DFT results

1. LiGe3N4 (space group Pbca): r2SCAN+rVV10 with the gap of HSE06, with independent particles extinction coefficient κ of the film at a wavelength of 193 nm 0.92, film n at 193 nm 2.69
2. KZnAs (space group P6_3/mmc), temperature: 300: Boltzmann equation in PET-MAD, on a structure that the potential relaxed and DFT didn't MLIP-BTE fraction of phonon thermal conductivity arising from intermode tunneling at 300 K 1.43 %, proportion of heat-carrying phonon scattering due to 4-phonon interactions at 300 K (Peierls-Boltzmann equation, machine-learning force field) 15.8 %, mean free path above which phonons carry half of the heat at 300 K (Boltzmann transport, machine-learned potential) 22.3 nm, a-axis lattice thermal conductivity at 300 K (BTE, machine-learned potential) 6.38 W/(m K), b-axis lattice thermal conductivity at 300 K (machine-learned interatomic potential, phonon BTE) 6.38 W/(m K), c-axis lattice thermal conductivity at 300 K from the Boltzmann transport equation with a machine-learned potential 1.61 W/(m K)